| formula | space group | method | bulk interlayer spacing [Å] | distance of closest approach between atoms of different layers [Å] |
|---|---|---|---|---|
| NpGd3O4Br4 | Amm2, orthorhombic | r2SCAN+rVV10 | 7.94 | 3.68 |